DFT results

Within r2SCAN, carbon-site boron adjacent to carbon-site boron in 4H-silicon carbide (in its lowest form at each charge) (remark: not checked against measurements) is found to have a lowest eigenvalue of the elastic dipole tensor in charge state -1, with the Fermi level at the VBM (positive for lattice expansion) of 4.1 eV, a second-largest principal value of the elastic dipole tensor Pij at q = -1 with the Fermi level at the valence band edge (positive sign for expansion) of 16.6 eV and a highest principal component of the elastic dipole tensor, P_max (charge state -1, Fermi level at the valence band maximum, positive for expansion of the host) of 20.6 eV.
The nitrogen interstitial in o-hafnium oxide (Pca2₁) (in the lowest form on its migration path) was studied in PBEsol (remark: depends on the cell's size; a rival form or path lies close; not checked against measurements), where its lowest eigenvalue of the elastic dipole tensor in charge state -3, with the Fermi level at the VBM (positive for lattice expansion) equals 4.7 eV, its second-largest principal value of the elastic dipole tensor Pij at q = -3 with the Fermi level at the valence band edge (positive sign for expansion) equals 14.1 eV and its highest principal component of the elastic dipole tensor, P_max (charge state -3, Fermi level at the valence band maximum, positive for expansion of the host) equals 25.7 eV.